First-principles data

chd* → cyclo[CH2CHCHCHCHCH]* + H* on the (110) facet of Mo precovered with 10.7 F per square nanometre, 1.12 nm² cell, chd: 1,3-cyclohexadiene by RPBE//rev-vdW-DF2 (remark: the layer has a lower arrangement that the search missed; the layer rearranges into a higher form than its reference, and a lower one may exist; any barrier to entering the layer is left out) -> transition-state energy referenced to the vapour-phase reactant 0.08 eV
reaction Ru(hfac)2(CO)2* → Ru(CF3C(O)CC(CF3)O)(hfac)(CO)2* + H* on Ru(0001) precovered with 13.2 Al per nm², 1.59 nm² cell, hfac: hexafluoroacetylacetonate by rev-vdW-DF2 (remark: this method missed its lab check on clean surfaces' barriers; the barrier may be too high, as the path starts above the reactants' lowest state; the surface itself rearranges; the layer rearranges into a higher form than its reference, and a lower one may exist; the search may have missed a lower arrangement of the layer) -> transition-state energy referenced to the vapour-phase reactant -1.03 eV
bond scission in SiF3N(CH3)2* yielding SiF2N(CH3)2* + F* on Si-terminated HfSi(210) (axes chosen so that b < c < a) by RPBE//rev-vdW-DF2 (remark: the barrier may be too low, as DFT didn't follow the whole path; DFT didn't follow the whole path) -> transition-state energy referenced to the vapour-phase reactant 0.58 eV
the reaction Si3H8* → SiH3SiH2* + SiH3* on Ru/Si-terminated CsCl-type RuSi(110) precovered with 7.2 Cl per nm², 0.97 nm² cell by RPBE//rev-vdW-DF2 (remark: the surface itself rearranges; the layer rearranges into a higher form than its reference, and a lower one may exist; any barrier to entering the layer is left out; only an estimate, as no saddle converged) -> transition-state energy referenced to the vapour-phase reactant 0.49 eV
surface reaction Rh(acac)(CO)2* → Rh(CH3C(O)CHC(CH2)O)(CO)2* + H* on the Rh(111) surface carrying 5.1 preadsorbed C2H5 per square nanometre, 1.57 nm² cell, acac: acetylacetonate by RPBE//rev-vdW-DF2 (remark: the barrier may be too high, as the path starts above the reactants' lowest state) -> transition-state energy referenced to the vapour-phase reactant 4.53 eV, transition-state energy relative to that on the clean surface, both referenced to the gas phase 4.78 eV
reaction CoCp(CO)2* → Co(CO)2* + (Cp)* on Co/Si-terminated CoSi(100) precovered with 6.4 Cl per nm², 1.56 nm² cell by r2SCAN+rVV10//rev-vdW-DF2 (remark: the same calculation in rev-vdW-DF2 missed its lab check on clean surfaces' barriers; the surface itself rearranges; the energy of spin polarization is rev-vdW-DF2's; the layer rearranges into a higher form than its reference, and a lower one may exist; any barrier to entering the layer is left out; DFT didn't follow the whole path; the slab's lower magnetic state isn't used) -> transition-state energy referenced to the vapour-phase reactant 0.31 eV
reaction Ir(cod)(Cp)* → Ir(cyclo[CCH2CH2CHCHCH2CH2CH])(Cp)* + H* on Ir(111) precovered with 1.2 (Cp) per nm², 1.61 nm² cell, cod: 1,5-cyclooctadiene by optB88-vdW//rev-vdW-DF2 (remark: the same calculation in rev-vdW-DF2 missed its lab check on clean surfaces' barriers; any barrier to entering the layer is left out) -> transition-state energy referenced to the vapour-phase reactant -0.45 eV
SiH3CH3* → SiH2CH3* + H* on the Si-terminated tetragonal MoSi2(112) surface with 4.0 PF3/nm² preadsorbed, 1.24 nm² cell by r2SCAN+rVV10//rev-vdW-DF2 (remark: the same calculation in rev-vdW-DF2 missed its lab check on clean surfaces' barriers; the layer has a lower arrangement that the search missed; the surface itself rearranges; counts from the reactant's rearranged layer; the top may be too high, as its layer is in a higher form than the reactant's; the search may have missed a lower arrangement of the layer; only an estimate, as no saddle converged) -> transition-state energy referenced to the vapour-phase reactant 0.31 eV
reaction Si2H6* → 2 SiH3* on Si-terminated PtSi(011) (axes b < a < c) precovered with 17.7 Pt per nm², 1.58 nm² cell by rev-vdW-DF2 (remark: this method missed its lab check on clean surfaces' barriers; only an estimate, as no saddle converged; a reactant or product has no intact minimum) -> transition-state energy referenced to the vapour-phase reactant -0.26 eV
reaction Ti(CH3)2Cp2* → Ti(CH3)2(Cp)* + (Cp)* on Si-terminated C54-TiSi2(111) precovered with 8.8 Cl per nm², 1.82 nm² cell by optB88-vdW//rev-vdW-DF2 (remark: the same calculation in rev-vdW-DF2 missed its lab check on clean surfaces' barriers; the barrier may be far too high, as the path may not begin at the reactant's lowest pose; the surface itself rearranges; counts from the reactant's rearranged layer; the top may be too high, as its layer is in a higher form than the reactant's; may include a further rebuilding of the surface; a lower path may have been missed; only an estimate, as no saddle converged) -> transition-state energy referenced to the vapour-phase reactant 1.13 eV
CoSi2(110) surface reaction SiI3N(C(CH3)(NCH(CH3)2))(CH(CH3)2) → iPr-amd + SiI3 (Co/Si termination, all species adsorbed), iPr-amd: N,N'-diisopropylacetamidinate by rev-vdW-DF2 (remark: this method missed its lab check) -> transition-state energy referenced to the vapour-phase reactant 0.37 eV